{"compound": "ordered HgTe0.25Se0.75", "space_group": "No. 25", "method": "HSE06+D3", "volume [Å^3/atom]": 29.5}